DFT results

Pb5S3SeTe [R3m] / PBEsol / lattice constant a: 4.277 Å / lattice constant c: 52.35 Å / density: 8.043 g/cm³ / mean distance to the nearest neighbour: 3.000 Å / shortest distance between two atoms: 2.960 Å
HfTaV₄ [F-43m] / PBE / lattice constant a: 7.220 Å
YFe₂Si₂ [I4/mmm], platinum dopant on an iron site (Pt_{Fe}), substituted fraction x = 1/10 / PBEsol / lattice constant a: 3.932 Å / lattice constant c: 9.499 Å / mean distance from the doped site to its 4 nearest neighbours: 2.372 Å / change in volume per atom: 1.369 %
HfTiO4 [C2/m] / PBEsol / lattice constant a: 10.81 Å / lattice constant b: 3.914 Å / lattice constant c: 7.688 Å / density: 6.331 g/cm³ / mean distance to the nearest neighbour: 1.944 Å / β of the conventional cell: 110.6 °; vs observed: HfTiO4 (Pbcn): density 7.21 g/cm³
GeSi₃C₃Sn [Pm] / r²SCAN / lattice constant a: 5.920 Å / lattice constant b: 3.369 Å / lattice constant c: 11.24 Å / density: 4.615 g/cm³ / mean distance to the nearest neighbour: 1.982 Å / β of the conventional cell: 90.03 °
ordered W₀.₂₅Mo₀.₇₅N [P-3m1] / LDA / lattice constant a: 2.821 Å / lattice constant c: 11.31 Å
Y₃Sc₄N₇ [C2/m], oxygen dopant on a nitrogen site (O_{N}) (next to 3 Sc and 3 Y), O doping level: 7.14% / r²SCAN / lattice constant a: 14.46 Å / lattice constant b: 3.296 Å / lattice constant c: 8.107 Å / mean distance from the doped site to its 6 nearest neighbours: 2.380 Å / change in volume per atom: -0.525 %
CoFe, film, in (010) orientation,, ~8 Å slab cut parallel to the {110} planes of the cubic parent structure / PBEsol / lattice constant a: 2.783 Å / lattice constant b: 3.943 Å / mean distance to the nearest neighbour: 2.379 Å / height between the outermost atoms: 6.088 Å